Computed values

crystal; space group; functional; per-atom electron population of the occupied Ga(4p) states; mean energy of the filled gallium 4p states measured from the Fermi level [eV]
Y4AgGa3 intermetallic; P4/mmm, #123; r²SCAN; 2.3; -1.98